DFT results

1. orthorhombic MgZn$_{3}$STe$_{3}$ in #25: hybrid DFT (HSE06) (remark: doubtful: it includes the strain energy of another functional's geometry) ΔE$_{mix}$ vs. Pmm2 Mg$_{4}$STe$_{3}$ and Pmm2 Zn$_{4}$STe$_{3}$ -19.24 meV/atom